DFT results

Formula & Symmetry & System & Method & Surface energy [J/m²] \\
\hline
CoZrGe(001) surface & P4/nmm & film thickness 12.8 Å & DFT (PBEsol) & 1.49 \\